First-principles data

Formula & Space group & Case & Method & Remark & Result \\
\hline
ZrNb2ReS8 & P3m1 & +0.8% biaxial strain in the (0001) plane & HISS & - & computed energy gap 0.00 eV \\
Pb2Zn2Se3Te & Pm & - & PET-OMAD-S (machine-learned potential) & without LO-TO splitting & ω_max(Γ) 209 cm^-1 \\
Sr3Hg2Mg2P4 & P-3m1 & - & HSE06 & - & elastic stiffness c33 77.57 GPa; elastic stiffness c44 29.60 GPa; ν_VRH 0.257; polycrystalline P-wave velocity 4.242 km s⁻¹; polycrystalline transverse sound velocity 2.427 km s⁻¹; Debye temperature ΘD from the average sound velocity 275.8 K \\
Cd2OS & P3m1 & at a pressure of 2 GPa & HSE06 & - & computed energy gap 0.57 eV \\